First-principles data

formula; space group; case; theory; VBM depth below vacuum [eV]
tetragonal CsScF4(100) surface; #119; 8.1 Å thick film; DFT (PBEsol); 8.0
monoclinic SnPtS4; #10; sheet, 3-layer; r2SCAN+rVV10; 6.2
orthorhombic Li2AgCl3(010) surface; #71; 7.9 Å thick film; DFT (PBEsol); 5.8
orthorhombic HInO2(100) surface; #31; 8.2 Å thick film; DFT (PBEsol); 6.3